* adsorbate-free monoclinic HfO2(-111) surface, ordered monolayer of the alcohol C18H38O (R-OH → RO* + H*, R = octadecyl, H* on a surface anion), 4.58 molecules per nm², 2 per cell: rev-vdW-DF2 (remark: this kind of calculation missed its lab check; such tilts were far too large; protons moved, so the layer isn't quite the equation's product) mean chain tilt from the substrate normal 41 deg
* bare W(110) surface, ordered monolayer of the thiol C12H23F3S (R-SH → RS* + ½ H2, R = 12,12,12-trifluorododecyl), 4.04 molecules per nm², 2 per cell: rev-vdW-DF2 (remark: this kind of calculation missed its lab check; such tilts were far too large) mean chain tilt from the substrate normal 43 deg
* bare Cu(111) surface, ordered monolayer of the thiol C12H10S (R-SH → RS* + ½ H2, R = biphenyl-4-yl), 5.21 molecules per nm², 2 per cell: rev-vdW-DF2 (remark: this kind of calculation missed its lab check; without the metal adatoms that real thiolates bind; such tilts were far too large) mean chain tilt from the substrate normal 8 deg
* H-terminated Si(100)-(2×1) (one H per dimer atom), ordered monolayer of the alkyne C6H10 (Si-H* + R-C≡CH → Si-CH=CHR*, R = butyl), 3.38 molecules per nm², 2 per cell: rev-vdW-DF2 (remark: this kind of calculation missed its lab check; such tilts were far too large) mean chain tilt from the substrate normal 67 deg
* adsorbate-free monoclinic WO3(001) surface, ordered monolayer of the thiol C6H5F9S (R-SH → RS* + H*, R = 1H,1H,2H,2H-perfluorohexyl, H* on a surface anion), 3.69 molecules per nm², 2 per cell: rev-vdW-DF2 (remark: this kind of calculation missed its lab check; such tilts were far too large; protons moved, so the layer isn't quite the equation's product) mean chain tilt from the substrate normal 25 deg
* adsorbate-free α-Al2O3(0001), ordered monolayer of the phosphonic acid C6H6F9O3P (R-PO(OH)2 → RPO3H* + H*, R = 1H,1H,2H,2H-perfluorohexyl, H* on a surface anion), 2.04 molecules per nm², 2 per cell: rev-vdW-DF2 (remark: this kind of calculation missed its lab check; such tilts were far too large; protons moved, so the layer isn't quite the equation's product; includes a rearrangement of the surface) mean chain tilt from the substrate normal 69 deg
* bare rutile TiO2(110), ordered monolayer of the phosphonic acid C12H27O3P (R-PO(OH)2 → RPO3H* + H*, R = dodecyl, H* on a surface anion), 5.23 molecules per nm², 2 per cell: rev-vdW-DF2 (remark: this kind of calculation missed its lab check; sensitive to the slab's thickness; such tilts were far too large; not every molecule is bonded to the surface; protons moved, so the layer isn't quite the equation's product) mean chain tilt from the substrate normal 24.5 deg
* bare Rh(111) surface, ordered monolayer of the thiol C8H18S (R-SH → RS* + ½ H2, R = octyl), 4.6 molecules per nm², 2 per cell: rev-vdW-DF2 (remark: this kind of calculation missed its lab check; such tilts were far too large) mean chain tilt from the substrate normal 37 deg
* α-quartz SiO2(0001) with 9.7 geminal silanols per nm², ordered monolayer of the aminosilane C16H37NSi (O-H* + R-SiMe2(NMe2) → O-SiMe2R* + HNMe2, R = dodecyl), 2.44 molecules per nm², 2 per cell: rev-vdW-DF2 (remark: this kind of calculation missed its lab check; such tilts were far too large) mean chain tilt from the substrate normal 61.5 deg
* β-Si3N4(0001) with OH at 6.0 × 10¹⁴ cm⁻² and NH at 6.0 × 10¹⁴ cm⁻², ordered monolayer of the silanetriol C11H26O4Si (O-H* + R-Si(OH)3 → O-Si(OH)2R* + H2O, R = 11-hydroxyundecyl), 4 molecules per nm², 2 per cell: rev-vdW-DF2 (remark: this kind of calculation missed its lab check; such tilts were far too large; the silanes aren't cross-linked) mean chain tilt from the substrate normal 3 deg
* bare Ta(110) surface, ordered monolayer of the phosphonic acid C18H39O3P (R-PO(OH)2 → RPO3H* + ½ H2, R = octadecyl), 3.72 molecules per nm², 2 per cell: rev-vdW-DF2 (remark: this kind of calculation missed its lab check; such tilts were far too large) mean chain tilt from the substrate normal 49.5 deg
* bare Cu2O(111), ordered monolayer of the thiol C10H5F17S (R-SH → RS* + H*, R = 1H,1H,2H,2H-perfluorodecyl, H* on a surface anion), 2.15 molecules per nm², 2 per cell: rev-vdW-DF2 (remark: this kind of calculation missed its lab check; such tilts were far too large; a non-stoichiometric surface may be more stable; includes a rearrangement of the surface) mean chain tilt from the substrate normal 58 deg
* bare Co(0001) surface, ordered monolayer of the carboxylic acid C9H18O2 (R-COOH → RCOO* + ½ H2, R = octyl), 5.44 molecules per nm², 2 per cell: rev-vdW-DF2 (remark: this kind of calculation missed its lab check; such tilts were far too large) mean chain tilt from the substrate normal 23 deg